Computed values

r2SCAN+rVV10 run on BaBS3 [P1] finished: crystal density = 3.24 g/cm³, signed distance to the hull of all other phases (positive above) = 54 meV/atom, atomisation energy per atom = 4.84 eV atom⁻¹
r²SCAN run on potassium palladium carbide (K2PdC2) [P-3m1, #164] finished: E_form = -0.1 eV atom⁻¹
r2SCAN, at 300 K with vibrations run on ScVCrSn [F-43m] finished: phonon-corrected volume V at 300 K from the r2SCAN meta-GGA = 18.35 A^3/atom
r²SCAN run on Pt2Ga2Al [P3m1], (02-21) surface finished: surface formation energy = 1.2 J/m2
r2SCAN+rVV10 run on aluminum titanium telluride (AlTiTe) [P4/nmm, #129], (001) surface plane finished: work function φ = 4.7 eV
r²SCAN run on bismuth tin telluride (BiSnTe) [P-3m1, #164] finished: E_form = -0.1 eV atom⁻¹
r²SCAN run on ordered Hf0.3Ti0.7O2 [P21/c, #14], (010) surface plane finished: ionization potential (IP) = 7.8 eV
r²SCAN run on NdCr(BO3)2 [R-3], (10-11) surface finished: surface formation energy = 1.2 J/m2
Boltzmann equation in r2SCAN run on Be2B2O5 [Cm, #8], temperature: 300 finished: r²SCAN-calculated mean κph at 300 K = 106.0 W m-1 K-1, lowest principal lattice thermal conductivity at 300 K from the phonon Boltzmann equation with r2SCAN force constants = 61.19 W m-1 K-1, max/min LTC anisotropy at 300 K (DFT-r2SCAN + BTE) = 2.91, average phonon broadening relative to mode frequency at 300 K from the BTE with the r2SCAN functional = 0.30 %, Wigner coherence term as a fraction of the total lattice thermal conductivity at 300 K (r2SCAN, Boltzmann transport) = 0.00 %
r²SCAN run on cobalt arsenic sulfide [Pbca, #61] finished: crystal density = 6.32 g/cm³, atomisation energy per atom = 3.98 eV atom⁻¹; vs experimental value: CoAsS (cobaltite, Pca21): density = 6.275 g/cm³ (X-ray)
r²SCAN run on MgAl2SiN4 [I-42m] finished: shear modulus G = 120 GPa, Young's modulus = 301 GPa
r²SCAN run on strontium gallate [Pnma, #62] finished: dimensionless Fröhlich parameter α (electrons) = 1.38, binding energy of the large electron polaron = 101.5 meV, large-polaron mass m_pol (electrons) = 0.390 m_0, mean longitudinal optical phonon energy ħω_LO = 72 meV, high-frequency dielectric constant ε∞ used in the polaron model = 4.05, static relative permittivity εs entering the polaron model = 15.2
r2SCAN+rVV10 run on hafnium germanide (Hf2Ge3) [Pmmn, #59], (111) surface plane finished: work function φ = 4.4 eV
r2SCAN+rVV10 run on bismuth telluride (Bi7Te) [R-3m, #166] finished: crystal density = 9.41 g/cm³, signed distance to the hull of all other phases (positive above) = 11 meV/atom, atomisation energy per atom = 2.59 eV atom⁻¹, electronic DOS g(EF) = 0.28 per eV per atom
r2SCAN+U run on copper titanate [Ibca, #73] finished: net magnetic moment μ = 0.0 μB/atom
Slack's formula on r2SCAN+U's elastic constants run on Mg2FeGaAl2O8 [Imm2, #44] finished: κ_lat at 300 K from Slack's equation = 16.0 W m-1 K-1
r²SCAN run on magnesium gallium oxide (Mg5Ga6O14) [Pmma, #51] finished: net magnetic moment μ = 0.0 μB/atom
HSE06 run on BiMnSbO6 [P312, #149] finished: calculated bandgap = 2.4 eV
r²SCAN run on Mg2TaAlB8 [P6/mmm] finished: crystal density = 5.20 g/cm³, signed distance to the hull of all other phases (positive above) = 15 meV/atom, atomisation energy per atom = 5.72 eV atom⁻¹, electronic DOS g(EF) = 0.16 per eV per atom
HSE06 run on ordered Hg0.5Cd1.5InAsS2 [Pm, #6] finished: calculated direct gap Eg^dir = 0.70 eV, calculated Eg (with SOC) = 0.69 eV, crystal density = 5.44 g/cm³, signed distance to the hull of all other phases (positive above) = 20 meV/atom
DD-r2SCANH with spin-orbit coupling run on MgAlAsSe [Pmn21, #31] finished: offset of the lowest direct gap above the band gap computed with DD-r²SCANH = 0.00 eV
Boltzmann equation in r2SCAN run on copper tantalum vanadium oxide (CuTaVO6) [P21/c, #14], temperature: 300 finished: mean phonon Γ/ω (r2SCAN, 300 K) = 1.9 %, Wigner coherence term as a fraction of the total lattice thermal conductivity at 300 K (r2SCAN, Boltzmann transport) = 11.46 %
HSE06+D3 run on AlSi8S [P-3m1] finished: net magnetic moment μ = 0.0 μB/atom
HSE06+D3 run on KLaSn3Te5 [R3m] finished: volume per atom = 33 A^3/atom